DFT results

According to DFT (r2SCAN), trigonal Zr$_{8}$O$_{2}$N (P$\bar{3}$m1) has an elastic stiffness C11 of 207 GPa, an elastic stiffness C12 of 154 GPa, an elastic stiffness C13 of 77.8 GPa, an elastic stiffness C33 of 162 GPa, an elastic stiffness C44 of 56.0 GPa and an elastic stiffness C14 of 15.6 GPa.

According to DFT (r2SCAN), Zr3AuS (Cmcm) has an elastic stiffness C11 of 172 GPa, an elastic stiffness C12 of 126 GPa, an elastic stiffness C13 of 106 GPa, an elastic stiffness C22 of 159 GPa, an elastic stiffness C23 of 90.3 GPa and an elastic stiffness C33 of 242 GPa.

At the r²SCAN+rVV10 level, orthorhombic CsSCN (Pnma) shows an elastic stiffness C44 of 3.3 GPa, an elastic stiffness C55 of 9.9 GPa and an elastic stiffness C66 of 4.1 GPa.

According to r²SCAN+rVV10, monoclinic Cu$_{2}$CdGeTeSe$_{3}$ (Cm) has an elastic stiffness C44 of 32.6 GPa, an elastic stiffness C55 of 33.3 GPa, an elastic stiffness C66 of 14.7 GPa, an elastic stiffness C15 of 0.2 GPa, an elastic stiffness C25 of 0.3 GPa and an elastic stiffness C35 of 0.3 GPa.

According to r²SCAN+rVV10, monoclinic MgZnSe$_{2}$ (Cm) has an elastic stiffness C11 of 99.6 GPa, an elastic stiffness C12 of 33.5 GPa, an elastic stiffness C13 of 43.1 GPa, an elastic stiffness C22 of 95.1 GPa, an elastic stiffness C23 of 45.4 GPa and an elastic stiffness C33 of 88.0 GPa.

According to DFT (r2SCAN), hexagonal SrHfZn$_{4}$ (P6/mmm) has an elastic stiffness C11 of 165 GPa, an elastic stiffness C12 of 43.4 GPa, an elastic stiffness C13 of 23.9 GPa, an elastic stiffness C33 of 112 GPa and an elastic stiffness C44 of 28.4 GPa.

According to DFT (r2SCAN), CaAlF5 (Immm) has an elastic stiffness C11 of 198 GPa, an elastic stiffness C12 of 77.2 GPa, an elastic stiffness C13 of 18.4 GPa, an elastic stiffness C22 of 133 GPa, an elastic stiffness C23 of 16.4 GPa and an elastic stiffness C33 of 278 GPa.

At the r²SCAN+rVV10 level, Y4GaTe2S (P2/m) shows an elastic stiffness C11 of 121 GPa, an elastic stiffness C12 of 38.6 GPa, an elastic stiffness C13 of 45.9 GPa, an elastic stiffness C22 of 109 GPa, an elastic stiffness C23 of 53.9 GPa and an elastic stiffness C33 of 114 GPa.

According to r²SCAN+U, Mn3Fe4V6O24 (P-1) has an elastic stiffness C24 of -2.8 GPa, an elastic stiffness C25 of -6.1 GPa, an elastic stiffness C26 of 0.0 GPa, an elastic stiffness C34 of -2.1 GPa, an elastic stiffness C35 of -5.6 GPa and an elastic stiffness C36 of -1.7 GPa.

According to DFT (r2SCAN), monoclinic Li$_{2}$Sn(OH)$_{6}$ (P2$_{1}$/c) has an elastic stiffness C46 of 3.1 GPa.

At the DFT (r2SCAN) level, Sr2AuZn4Ga3 (P-4m2) shows an elastic stiffness C11 of 106 GPa, an elastic stiffness C12 of 18.5 GPa, an elastic stiffness C13 of 54.1 GPa, an elastic stiffness C33 of 94.6 GPa, an elastic stiffness C44 of 26.7 GPa and an elastic stiffness C66 of 21.6 GPa.

According to DFT (r2SCAN), orthorhombic YCu$_{4}$Al (Cmmm) has an elastic stiffness C44 of 52.0 GPa, an elastic stiffness C55 of 63.1 GPa and an elastic stiffness C66 of 50.7 GPa.

At the DFT (r2SCAN) level, orthorhombic Mg$_{2}$Zn$_{3}$Ga$_{3}$ (Pmmm) shows an elastic stiffness C11 of 121 GPa, an elastic stiffness C12 of 43.4 GPa, an elastic stiffness C13 of 40.9 GPa, an elastic stiffness C22 of 117 GPa, an elastic stiffness C23 of 39.1 GPa and an elastic stiffness C33 of 109 GPa.

At the DFT (r2SCAN) level, TaCo2B (P21/c) shows an elastic stiffness C11 of 534 GPa, an elastic stiffness C12 of 126 GPa, an elastic stiffness C13 of 165 GPa, an elastic stiffness C22 of 458 GPa, an elastic stiffness C23 of 179 GPa and an elastic stiffness C33 of 469 GPa.

According to r²SCAN+rVV10, triclinic C$_{26}$H$_{30}$Cu$_{2}$N$_{4}$O$_{10}$ (P$\bar{1}$) has an elastic stiffness C24 of 3.2 GPa, an elastic stiffness C25 of -5.7 GPa, an elastic stiffness C26 of -9.2 GPa, an elastic stiffness C34 of 7.2 GPa, an elastic stiffness C35 of -4.1 GPa and an elastic stiffness C36 of -5.7 GPa.

At the DFT (r2SCAN) level, Y5Pt2In (I4/mcm) shows an elastic stiffness C11 of 84.8 GPa, an elastic stiffness C12 of 69.7 GPa, an elastic stiffness C13 of 50.3 GPa, an elastic stiffness C33 of 85.9 GPa, an elastic stiffness C44 of 27.0 GPa and an elastic stiffness C66 of 28.3 GPa.